Calculated properties

According to HSE06@PBE, Ba2LaO6Ru [P-1] (at 5 GPa) has a magnetic moment of 0.30 Bohr magnetons per atom. According to CHGNet 0.3.0 (machine-learned potential), LaLuAl2O6 [R3] (+1% biaxial strain in the (0001) plane) has a strain energy E_s of 2.603 meV per atom and an average in-plane normal stress (+ tensile, − compressive) of 3.897 GPa. At the revPBE level, Ag4Co [P-1] shows an electronic DOS in a window of about ±0.4 eV centered on the Fermi energy of 0.812 states/eV per atom and a highest spin moment of any atom of 1.821 Bohr magnetons. According to DFT (PBE), C5GeSi5Sn [Cm] (+2.4% shear strain between [100] and [010]) has an electronic DOS in a window of about ±0.4 eV centered on the Fermi energy of 0.090 states/eV per atom. At the SevenNet-l3i5 (machine-learned potential) level, AlB2-type B2Sc (-1% uniaxial strain along [11-20]) shows a strain energy E_s of 1.099 meV per atom and a uniaxial stress (+ tensile, − compressive) of -3.516 GPa. At the DFT (PBE) level, YNi5 [P6/mmm] (+2% biaxial strain in the (0001) plane) shows an electronic DOS in a window of about ±0.2 eV centered on the Fermi energy of 1.016 states/eV per atom, a spin polarization near E_F of -27.57 % and a highest spin moment of any atom of 0.349 Bohr magnetons. According to DFT (PBE), AlCuNi [P3m1] (+1.2% biaxial strain in the (10-10) plane) has an electronic density of states at the Fermi level N(E_F) of 0.508 states/eV per atom, a ⟨v_F⟩ of 5.182 10⁵ m/s and an average in-plane normal stress (+ tensile, − compressive) of 2.655 GPa. According to DFT-LDA, ordered Sn0.5Ge0.5Se2 [P-3m1] has an electronic DOS in a window of about ±0.2 eV centered on the Fermi energy of 0.195 states/eV per atom.